Calculated properties

[r²SCAN] SrInAl (space group Pnma, #62): width of the photon-energy interval showing hyperbolic behaviour = 0.00 eV, CIELAB chroma C*ab = 3, CIE L* = 82, color coordinate a* = -3, colour coordinate b* = 0.00, plasma energy (minimum over polarisation directions) = 2.09 eV
[r²SCAN] CaMgPb2 (space group P4/mmm, #123): width of the photon-energy interval showing hyperbolic behaviour = 0.00 eV, CIELAB chroma C*ab = 9, CIE L* = 86, color coordinate a* = 4, colour coordinate b* = 9, plasma energy (minimum over polarisation directions) = 6.29 eV
[r²SCAN] Mg2Rh5BeB2 (space group P4/mbm, #127): width of the photon-energy interval showing hyperbolic behaviour = 0.00 eV, CIELAB chroma C*ab = 5, CIE L* = 75, color coordinate a* = 4, colour coordinate b* = 2, plasma energy (minimum over polarisation directions) = 3.49 eV
[r²SCAN] SrNiCd2 (space group Cmcm, #63): width of the photon-energy interval showing hyperbolic behaviour = 0.00 eV, CIELAB chroma C*ab = 7, CIE L* = 82, color coordinate a* = 0.00, colour coordinate b* = 7, plasma energy (minimum over polarisation directions) = 2.99 eV
[r2SCAN+rVV10] Sc2AsCl2 (space group P-3m1, #164): width of the photon-energy interval showing hyperbolic behaviour = 0.97 eV, CIELAB chroma C*ab = 18, CIE L* = 54, color coordinate a* = -11, colour coordinate b* = 14, plasma energy (minimum over polarisation directions) = 0.54 eV
[r²SCAN] SrCu2Si2 (space group I4/mmm, #139): width of the photon-energy interval showing hyperbolic behaviour = 0.00 eV, CIELAB chroma C*ab = 2, CIE L* = 68, color coordinate a* = 2, colour coordinate b* = 0.00, plasma energy (minimum over polarisation directions) = 5.44 eV
[r²SCAN] CaTl2Pb (space group P4mm): width of the photon-energy interval showing hyperbolic behaviour = 0.00 eV, CIELAB chroma C*ab = 4, CIE L* = 92, color coordinate a* = 0.00, colour coordinate b* = 4, plasma energy (minimum over polarisation directions) = 5.75 eV
[r2SCAN+rVV10] Mg2PdIn2 (space group P4/mmm, #123): width of the photon-energy interval showing hyperbolic behaviour = 0.00 eV, CIELAB chroma C*ab = 7, CIE L* = 94, color coordinate a* = -2, colour coordinate b* = 7, plasma energy (minimum over polarisation directions) = 5.66 eV